Calculated properties

GW (G0W0 from r2SCAN) run on Tl3(OH)2Cl (space group C2/m), start: r²SCAN finished: calculated band gap = 2.47 eV
r2SCAN+rVV10 run on BaTe2O6 (space group P312) finished: volume = 16.6 Å³ per atom
r2SCAN run on hexagonal ScZrS2 (space group P63/mmc, #194) finished: volume = 17.9 Å³ per atom
HSE06 with spin-orbit coupling run on CuAlGe2As4 (space group I-4) finished: excess of the least direct gap over the band gap by HSE06 with spin-orbit coupling = 0.07 eV, narrowing of HSE06's band gap by spin-orbit coupling = 0.08 eV
r2SCAN, of the electrons alone, at long wavelengths run on orthorhombic K2NiP2 (space group Cmcm, #63) finished: refractive index = 2.697, birefringence = 0.915
r2SCAN+rVV10 with independent particles and HSE06's gap run on GaAlSe2 (space group R3m) finished: electronic permittivity by independent particles = 6.58, spread of the onset of absorption between polarisations = 0.91 eV, limiting solar efficiency of a film 500 nm thick = 9.2 %, absorption coefficient at 589 nm = 0.00 per μm
r2SCAN run on hexagonal YRh3Zn2 (space group P6/mmm, #191) finished: volume = 16.6 Å³ per atom
r2SCAN run on rhombohedral Mg3WO6 (space group R3, #146), temperature: 300 finished: lattice thermal conductivity in its best direction at 300 K by the Boltzmann equation in r2SCAN = 6.91 W/(m K), mean lattice thermal conductivity with one isotope of each element at 300 K by the Boltzmann equation in r2SCAN = 6.96 W/(m K), share of the heat-carrying phonons' scattering that is by four-phonon collisions at 300 K by the Boltzmann equation in r2SCAN = 4 %, free path beyond which half of the heat is carried at 300 K by the Boltzmann equation in r2SCAN = 54.8 nm
r2SCAN run on TaH2 (space group Fm-3m) finished: net moment = 0.00 μB per atom
r2SCAN run on FeNiSi4 (space group P4/mmm) finished: density = 4.93 g/cm³, cohesive energy = 4.95 eV/atom, states at Fermi level = 0.345 per eV per atom
r2SCAN+rVV10 run on orthorhombic BeGeN2 (space group Pna21, #33) finished: energy of formation = -0.83 eV per atom
r2SCAN run on monoclinic CuGa2Ge2P5 (space group C2, #5) finished: volume = 19.6 Å³ per atom
PBEsol run on trigonal CaY5P4 (space group P-3m1, #164) finished: lowest optical vibration at Γ = 53 cm⁻¹, highest vibration at Γ, without the longitudinal shift = 317 cm⁻¹, frequency of Ca in step with its own copies = 83 cm⁻¹
r2SCAN run on tetragonal Zr2N (space group I41/amd, #141) finished: resistivity at 300 K of a square wire 8 nm wide in r2SCAN = 67.6 μΩ cm
a learned potential, quasi-harmonic to first order, on a structure that the potential relaxed and DFT didn't run on tetragonal MgRuSi (space group P4/nmm, #129) finished: thermal expansion along c at 300 K by a learned potential = 10.0 10⁻⁶/K
r2SCAN+rVV10 run on ScMoN2 (space group P63/mmc) finished: volume = 10.4 Å³ per atom
HSE06 run on BaB2Se4 (space group I4/m) finished: calculated least direct gap = 3.22 eV
r2SCAN+D4 run on tetragonal Hf3Te2 (space group I4/mmm, #139) finished: energy of formation = -0.70 eV per atom
PBEsol run on L12 PaIr3 finished: calculated band gap = 0.00 eV
PET-OMAD, harmonic (on a structure that the potential relaxed and DFT didn't) run on rhombohedral NaZr2Te3 (space group R3m, #160) finished: lowest optical phonon at Γ (negative if imaginary) by a learned potential = 67 cm⁻¹, highest phonon at Γ without the LO shift by a learned potential = 228 cm⁻¹, lowest phonon among the waves that double the cell (negative if imaginary) by a learned potential = 23 cm⁻¹, most imaginary phonon (negative, or 0 if there is none) by a learned potential = 0 cm⁻¹, top of the phonon spectrum by a learned potential = 228 cm⁻¹, mean phonon frequency by a learned potential = 137 cm⁻¹
r2SCAN run on NaCl-type tin monophosphide(111) finished: surface energy = 0.29 J/m²
r2SCAN+D4 run on Sb3AsO2S4 (space group P21) finished: volume = 21.2 Å³ per atom
r2SCAN run on triclinic HgReO4 (mercury(I) perrhenate) (space group P-1, #2), window: 120 400 finished: strongest Raman line between 120 and 400 cm⁻¹ = 150 cm⁻¹, scattering efficiency of the strongest Raman line between 120 and 400 cm⁻¹ = 399.7 10⁻⁹ per cm and steradian, scattering efficiency of all the Raman lines between 120 and 400 cm⁻¹, longitudinal ones aside = 866.4 10⁻⁹ per cm and steradian, share of the strongest Raman line between 120 and 400 cm⁻¹ in the area of all above 50 cm⁻¹, longitudinal ones aside = 15 %, highest vibration at Γ, without the longitudinal shift = 1003 cm⁻¹
r2SCAN+rVV10 run on tetragonal CuIn2Se4 (space group I-4, #82) finished: energy of formation = -0.50 eV per atom